Computed values

With HSE06+SOC, we obtain for holes in Cd2ZnO3 in Imm2 a thermopower S with 1e+18 carriers/cm³ at 300 K of 645 μV K⁻¹, a thermopower S with 1e+19 carriers/cm³ at 300 K of 448 μV K⁻¹, a thermopower S with 1e+20 carriers/cm³ at 300 K of 262 μV K⁻¹ and a thermopower S with 1e+21 carriers/cm³ at 300 K of 109 μV K⁻¹.